Simulation summary

ωB97M-V//ωB97X-D3(BJ) predicts that gaseous InEt(hmds)⁺ (cation of: (bis(trimethylsilyl)amido)(ethyl)indium) has a 2S+1 (ground state) of 1.